Computed values

Formula & Symmetry & System & Functional & Remark & Result \\
\hline
amorphous 1:4:1 indium-gallium-zinc oxide & - & In atom (with a share of the trapped electrons; neighbours O at 2.03, 2.21, 2.52 and 2.55 Å; nearest metal Ga at 2.59 Å; 2.82 Å from the defect) at an O vacancy holding one H (charge -1; as H on metal; the missing O was bonded to 3 Ga; nearest metals Ga at 1.8 Å, Ga at 2.0 Å, Ga at 2.3 Å, In at 2.8 Å and Ga at 2.9 Å) & HSE06 on r2SCAN geometries & such values missed their lab check, which had only other elements; a learned potential made the glass; metals trap two of the electrons, and in HSE06 such forms are almost never as stable as charge +1; includes a lasting rearrangement of the glass & ¹¹⁵In C_Q -536 MHz; asymmetry parameter of the nuclear quadrupole interaction 0.78 \\
thermal ALD of RuAl on Al-terminated RuAl(100) from RuCl4, then Al(N(CH3)2)3, then H2 & - & doses: 10 Pa for 2 s then 100 Pa for 10 s then 100 Pa for 10 s, with 5 s purges & a mean-field microkinetic model on r2SCAN+rVV10//rev-vdW-DF2 (worse than guessing on published processes) & this model missed its lab check; growth from the precursor alone may be false; the precursor may be bound too weakly, as this method favours another spin; the cycles deposit an excess of the co-reactant's metal, off the film's composition; the amount may depend on the film's assumed reach; the co-reactant alone keeps depositing its own metal; the outcome rests on a by-product's vapour pressure, which is very unsure & net Al GPC at 400 °C 570 atoms/nm²; net Ru GPC at 400 °C 9.7 atoms/nm² \\
a-InGaZnO$_4$ & - & O atom (bonded to 2 Ga and 1 Zn; 3.30 Å from the defect) at an O vacancy holding one H (charge -1; as H on metal; the missing O was bonded to 2 In, 1 Ga and 1 Zn; nearest metals In at 1.6 Å, In at 2.0 Å, Zn at 2.2 Å, Ga at 3.3 Å and Ga at 3.4 Å) & r²SCAN & such values missed their lab check; a learned potential made the glass; metals trap two of the electrons, and in HSE06 such forms are almost never as stable as charge +1 & oxygen-17 quadrupolar coupling C_Q 5.50 MHz; asymmetry parameter of the nuclear quadrupole interaction 0.39 \\
gaseous WF4 & - & 10 Pa in 100 Pa of N2 & unimolecular rate theory on ωB97M(2)//PBE0-D3(BJ) & the same calculation in ωB97M-V missed its lab check on main-group rates; the fastest channel needs a change of spin, so may be far slower & log10 of the upper limit to the total single-step unimolecular decomposition rate in s⁻¹ at 100 °C -56.4; log10 of the upper limit to the total single-step unimolecular decomposition rate in s⁻¹ at 200 °C -41.0; log10 of the upper limit to the total single-step unimolecular decomposition rate in s⁻¹ at 300 °C -31.1; log10 of the upper limit to the total single-step unimolecular decomposition rate in s⁻¹ at 400 °C -24.2 \\
c-boron nitride & - & silicon incorporated on the boron sublattice (SiB) & DD-RSH-CAM & - & d$_{min}$(Si–N), q = +1 1.68 Å; off-centre displacement of the Si atom at charge +1 0.00 Å; d$_{min}$(Si–N), q = -1 1.70 Å; off-centre displacement of the Si atom at charge -1 0.22 Å \\
gaseous Ru(dmbd) & - & name: (2,3-dimethylbutadiene)ruthenium & ωB97X-D3(BJ) & - & energy of zero-point vibrations 3.916 eV \\
H:Si$_{0.75}$Ge$_{0.25}$(001)-2×1 & - & reaction H* + H* → H2(g) (recombinative desorption) at the two atoms of one dimer (Si-H and Si-H), 2.41 nm² cell & rev-vdW-DF2//r2SCAN+rVV10 & r2SCAN+rVV10 missed its lab check on barriers; one random arrangement of the alloy & activation barrier 2.50 eV; ΔE‡_rev (adsorbed products) 0.64 eV \\
α-quartz SiO2 & P3221 & F migration by the interstitial mechanism, path: the lowest for long-range travel along one line, charge -1 & r²SCAN & not checked against measurements & migration energy ΔE$_m$ 0.25 eV \\
aluminum (Al) & #225 & open [11$\bar{2}$] step on the (111) surface, unreconstructed, one layer high, from the vicinal (243) surface with terraces 8.5 Å wide, for the Al atom with 10 neighbours within 3.41 Å & PBEsol & - & z − z$_{bulk}$ (z along the outward normal of the vicinal surface) 0.16 Å; mean signed deviation of bond lengths from their bulk values 0.9 % \\
Cl dopant at the O site of amorphous In-Ga-O with cation ratio In:Ga = 1:2 & - & mean over sites, Fermi level at the conduction band minimum, against ½Cl2 and ½O2 & r²SCAN & a learned potential made the glass; not checked against measurements & E^f (q = +1) 1.87 eV \\
single Mo adatom at a close-packed Mo(110) step with In occupying half of the edge sites in alternation & - & - & RPBE & the adatom is metastable, as it's lower once it enters or rearranges the surface; the added element's arrangement is assumed & relative energy of the lower-edge step site (terrace = 0) -0.516 eV \\
SiMe2(NMe2)2 adsorbed on fluorinated monoclinic ZrO2(-111), with 18.0 F per nm² & - & coverage 0.75 per nm², intact & r2SCAN+rVV10 & not checked against measurements; the surface is metastable, as it has a lower form; a bond of the surface opens & E$_{ad}$ (negative values indicate attraction to the surface) -1.81 eV \\
CHC* dissociation into CH* and C* on Ru(0001) with 3.9 preadsorbed N atoms per nm² & - & 1.02 nm² cell & optB88-vdW//rev-vdW-DF2 & the same calculation in rev-vdW-DF2 missed its lab check on clean surfaces' barriers; the layer rearranges into a higher form than its reference, and a lower one may exist; the search may have missed a lower arrangement of the layer & E$_a$ from the adsorbed reactant 1.21 eV; reverse activation barrier from the separately adsorbed products 0.88 eV; TS energy shift, covered minus clean surface, gas-referenced 0.96 eV \\
amorphous 3:1:2 indium-gallium-zinc oxide & - & H atom (neighbours In at 1.84 Å (which has 4 O), In at 2.25 Å (3 O); nearest O at 2.70 and 2.95 Å) at an O vacancy holding one H (charge 0; as H on metal; the missing O was bonded to 3 In; nearest metals In at 2.0 Å, In at 2.2 Å, In at 2.4 Å, Zn at 3.4 Å and Zn at 3.5 Å) & HSE06 on r2SCAN geometries & not checked against measurements; a learned potential made the glass; it may ionize in a larger cell; this form is never the stable one in HSE06 & ¹H a$_{iso}$ 51.8 MHz; smallest-magnitude principal value of the ¹H hyperfine tensor 44.4 MHz; intermediate-magnitude principal value of the ¹H hyperfine tensor 45.4 MHz; principal value of A(¹H) with the largest magnitude 65.7 MHz \\
aluminum at the coincidence-lattice interface of copper (111) with the tantalum-terminated (0001) face of WC-type TaN & - & substituting on the most open Cu site, one solute atom per 0.66 nm², matched at 4:3 surface cells, rotated by 30°, TaN strained by -0.6% and -0.6% & r²SCAN & not checked against measurements; an idealized interface, with no sites tried inside the TaN & energy change on moving the solute from a substitutional site in bulk Cu to the segregation site 0.00 eV \\
(2×1) phase of H-capped Si(001) & - & reaction GaCH3(g) + H* → GaH(CH3)* (insertion in a surface bond) at a surface Ge atom next to Si, 2.36 nm² cell & transition-state theory on HSE06-D3(BJ)//r2SCAN+rVV10 with a ωB97M-V cluster correction & not checked against measurements & log10 of the barrier-crossing rate in s⁻¹ per vacant site from the gas phase at 400 °C and 1 Torr -3.0; log10 of the barrier-crossing rate in s⁻¹ per vacant site from the gas phase at 600 °C and 1 Torr -1.6; log10 of the barrier-crossing rate in s⁻¹ per vacant site from the gas phase at 800 °C and 1 Torr -0.6; log10 of the barrier-crossing rate in s⁻¹ per vacant site from the gas phase at 1000 °C and 1 Torr 0.0; common logarithm of the rate coefficient in s⁻¹ for reaction from the adsorbed state at T = 400 °C 3.4; common logarithm of the rate coefficient in s⁻¹ for reaction from the adsorbed state at T = 600 °C 5.4 \\
aqueous conversion of [Zr(C2H5NO2)(OH)2(H2O)4]²⁺ (distorted dodecahedral, singlet, ligand bound by 2 carboxyl O, protonated at amine N) to [Zr(C2H5NO2)(OH)2(H2O)3]²⁺ (octahedral, singlet, ligand bound by 1 carboxyl O, protonated at amine N) & - & balanced by liquid water; ligand, in any protonation state: glycinate & ωB97M-V/SMD//B3LYP-D4 with no outer waters & not checked against measurements & ΔG° at 25 °C 5.6 kJ/mol \\
V_O near the orthorhombic Hf$_{0.5}$Zr$_{0.5}$O$_2$(100)/amorphous SiO$_2$ interface & - & 1.8 Å into the orthorhombic Hf0.5Zr0.5O2 from interface 1, total charge 0, reaction: the O vacancy + H2 → 2 H on its cations & HISS & one path at one site in one model; an end point may not be fully relaxed; more than one step, with one saddle converged; not checked against measurements & forward energy barrier 0.57 eV \\
amorphous 1:1:4 indium-gallium-zinc oxide & - & O atom (bonded to 1 In, 1 Ga and 1 Zn at 1.83 to 2.14 Å), defect-free, quenched sample 3 & r2SCAN with semicore states & such values missed their lab check; a learned potential made the glass & oxygen-17 quadrupolar coupling C_Q 5.18 MHz \\
surface-hydroxylated α-Al$_2$O$_3$(0001) with bridge-bonded OH at an areal density of 15.3 nm⁻² & - & band of the antisymmetric Mo-O stretch of O bonded to two Al and Mo (mixed with the bend of OH bonded to two Al; skeletal bend at Al bonded to six O; one mode per cell) at the reacting site after the step O-H* + O-MoF5* → (O)2MoF4* + HF (earlier: MoF6 binds at O-H and loses F as HF), 1.4 nm² cell & PBEsol & such values missed their lab check in r2SCAN+rVV10; the product may have lower forms; less sure, as it couples to atoms that were held & harmonic vibrational frequency 722 cm-1 \\
beta-silicon nitride & - & phosphorus–phosphorus defect pair (PSi–PSi), charge +1, spin 1/2, about C1 symmetry, nucleus: N with 2 P at 1.58 to 2.08 Å and 1 Si at 1.73 Å, 2.08 Å from the atom with the most spin & r2SCAN on HSE06 geometries & this charge is never the stable one; in a test radical the isotropic part was over 25% off the all-electron value & ¹⁴N Fermi contact hyperfine constant 133 MHz; dipolar hyperfine coupling T of ¹⁴N (A∥ = A$_{iso}$ + 2T) 8.33 MHz \\
hafnium silicate (HfSiO$_4$) & #141 & hydrogen–hydrogen defect pair ($\mathrm{H_{i}}$–$\mathrm{H_{i}}$), in its lowest form at each charge & DD-r2SCAN & the pair may not be bound; not checked against measurements & relaxation volume for q = +2, E$_F$ at the VBM 4.2 Å3; relaxation volume for q = +2, E$_F$ at the CBM 11.9 Å3; slope of defect formation energy vs. (001) biaxial tensile strain, charge state +2, Fermi level at VBM -88 meV/%; strain sensitivity of the defect formation energy under [100] uniaxial tensile stress, signed minimum over orientations (q = +2, Fermi level at VBM) -109 meV/%; strain coefficient of the formation energy (tension positive) for uniaxial loading along [100] with free lateral relaxation, most positive over orientations, charge +2, Fermi level at E$_V$ 26 meV/% \\
YAG garnet & - & copper at an interstitial site ($\mathrm{Cu_{i}}$) & r2SCAN with HSE06 band edges & a lower state may be missing; less sure for a partly filled d or f shell; an unsure finite-size correction; the carriers may be the host's own; a charge may not be stable; the host's gap may be too narrow & (3+/2+) CTL above the VBM 0.69 eV; (3+/2+) CTL below the CBM 5.56 eV \\
Y in place of Al paired with O in place of N at the 180° domain wall on (11-20) in wurtzite AlN & - & the armchair inversion boundary, charge +1, defect at (0.333, 0.667, 0) and (-0.333, 0.333, 0) of the non-polar parent's cell, one defect per 107 Å² of wall, wall moving held flat & PBEsol on r2SCAN+rVV10 geometries & not checked against measurements & activation energy for motion of an equal area of pristine domain wall 1.873 eV \\
gaseous W(CO)3(PF3) & - & name: tricarbonyl(trifluorophosphine)tungsten & ωB97M-V//ωB97X-D3(BJ) & not checked against measurements & adiabatic ionization energy 7.90 eV \\
wz-GaN with a cation-site La concentration of 41.7% & - & stress-free, one quasi-random Ga28La20N48 cell & LDA & not checked against measurements & ε$_{11}$^S (static, ⊥ c) 21.16; static dielectric constant along c at fixed strain 23.45 \\
anatase titanium dioxide & #141 & copper incorporated on the titanium sublattice (CuTi), charge +1, spin 2, about Cs symmetry, nucleus: O with 3 Ti at 1.90 to 2.04 Å, 3.87 Å from the atom with the most spin, mean of 2 alike & HSE06 & a lower, rearranged state exists & ¹⁷O A$_{iso}$ -2.97 MHz; ¹⁷O axial hyperfine parameter b with A∥ = a + 2b -2.02 MHz; ¹⁷O quadrupole coupling constant 1.45 MHz; nuclear quadrupole coupling asymmetry η 0.53; Voronoi spin population of the atom 0.051 electrons; s contribution to the site's PAW-sphere spin magnetisation 0.002 electrons \\
clean TiN(100) surface & - & reaction Ru(PhEt)(Et-chd) → Ru(PhEt)* + Et-chd* (Ru(PhEt)(Et-chd) = (1-ethyl-1,4-cyclohexadiene)(ethylbenzene)ruthenium) at a full inhibitor layer of acetic acid (bound by AcOH → C2H3O2* + ½ H2; 5.6 per nm²), less one molecule per cell,, 1.78 nm² cell, gas at 10 Pa & transition-state theory on r2SCAN+rVV10 & not checked against measurements; a spectator ligand has slipped on or left its metal; from a constrained structure, not a true saddle; with estimated vibrations & Arrhenius activation energy of the surface reaction starting from the adsorbed state at 250 °C 3.16 eV; log10 of the prefactor of the reaction from the adsorbed state in s⁻¹ at 250 °C 13.9; log10 of the first-order rate constant for reaction of the adsorbed species, in s⁻¹, at 250 °C -16.5; log10 of the backward rate constant (s⁻¹) at 250 °C -17.1; log10 of the reactive sticking coefficient at 250 °C -25.6 \\
the gas-phase dissociation Mg(vinyl)Cl⁻ → MgCl⁻ + C2H3 & - & - & ωB97M-V//ωB97X-D3(BJ) & not checked against measurements & dissociation energy at 0 K 2.02 eV \\
Si–H bond-breaking reaction of the model silicon cluster SiH(SiH$_3$)$_2$-H with water in the aqueous phase & - & no further explicit waters, etchant at 1 mol/L, direct path with no adduct & ωB97M-V/SMD//B3LYP-D4 & this method missed its lab check & ΔG of the reactant complex vs. separated reactants (25 °C) 10.6 kJ/mol; ΔG$_{TS}$ relative to the free reactants at 25 °C (Si–O formed, Si–H broken, H transferred) 179.6 kJ/mol; Gibbs free energy of the product complex relative to the separated reactants at 25 °C -29.2 kJ/mol \\
magnesium oxide (MgO) & #225 & PKA on the O sublattice, bonded to 6 Mg, 184-atom cell at 0 K, kicked about 3° off [211], 33° from pointing at a bonded neighbour, on a line that passes 1.1 Å from the Mg atom 1.8 Å ahead & r2SCAN molecular dynamics & the pseudopotentials are a few % off in the closest collision & peak displacement of the struck atom (67.5 eV recoil) 3.76 Å; peak displacement of the struck atom (74 eV recoil) 5.54 Å \\
aqueous cleavage of the In-O bond of In(OH)2(H2O)-OSn(OH)3 (a cluster model of an oxide of In, Ga, Zn or Sn, such as IGZO or ITO) by HCl & - & 3 further explicit waters, etchant at 1 mol/L, its parts already together, a path on which the metal first binds the new group & r2SCAN-D4/SMD//B3LYP-D4 & this method missed its lab check; the change with temperature is unreliable; the metal has fewer neighbors than in many solids, so may react far more easily than its film; the metal may hold too few waters; ωB97M-V's barriers on metals are below measured ones; forms with a further bridge, which can be much lower, were left out & log10 of the reaction rate per bond in 1/s from the Eyring equation at 80 °C with the preassociated etchant complex at 1 M 6.7 \\